DFT results

Q: What does HSE06 (partly with r²SCAN force constants) + T-matrix and Boltzmann transport give for Mg_In in hexagonal InN (net charge -1 per defect, number density 1 x 10^20/cm^3, scattering by free charge carriers excluded) (remark: the same calculation in r2SCAN missed its lab check on dopants that give free carriers)?
A: The mean phonon-defect scattering rate τ⁻¹ at 0.5 THz from the mass perturbation V_M alone is 0.011 ns⁻¹, the mean phonon-defect scattering rate τ⁻¹ at 1 THz from the mass perturbation V_M alone is 0.16 ns⁻¹, the mean phonon-defect scattering rate τ⁻¹ at 1.5 THz from the mass perturbation V_M alone is 0.76 ns⁻¹, the mean phonon-defect scattering rate τ⁻¹ at 2 THz from the mass perturbation V_M alone is 2.2 ns⁻¹, the mean phonon-defect scattering rate τ⁻¹ at 3 THz from the mass perturbation V_M alone is 17 ns⁻¹ and the mean phonon-defect scattering rate τ⁻¹ at 4 THz from the mass perturbation V_M alone is 44 ns⁻¹.

Experiment gives Ru (hexagonal close packed, P63/mmc) a work function of 4.71 eV.
Q: What does r²SCAN+rVV10 on rescaled PBEsol geometries give for the Ru(303̄2) surface (P6₃/mmc, #194) (non-reconstructed, misoriented from (101̄1), terraces capped by a narrowly spaced plane pair, energetically preferred edge termination at the PBEsol level, its lowest-coordination site being Ru with 8 nearest neighbors) (remark: not checked against measurements)?
A: The electron work function is 5.0 eV.

Q: What does HSE06 (relaxed in HSE06) give for the N_O defect in a-In-Ga-Zn-O with a cation ratio of In:Ga:Zn = 2:2:1 (O site with Ga–O = 1.93 Å, In–O = 2.09, 2.15 Å and Zn–O = 2.15 Å before defect formation) (remark: a learned potential made the glass; not checked against measurements, and a related check on crystals missed; one site in one model)?
A: The correlation energy U is 0.07 eV.

Q: What does HSE06 ΔSCF on r²SCAN+rVV10 geometries give for a surface Ge atom (bonded to 3 Ge, and to N of the adsorbate; 0.7 Å below the adsorbate-free surface's top heavy atom) beside intact adsorbed aniline on Ge(100)-p(2×2) (clean, buckled dimers) (adsorbate coverage of 0.78 per nm²) (remark: a 3p hole stands in for the 3d one)?
A: The Ge 3d5/2 XPS binding energy referred to the vacuum level of the surface before adsorption and calibrated to a single measured peak is 34.28 eV and the XPS chemical shift of Ge 3d5/2 from the substrate component is 0.45 eV.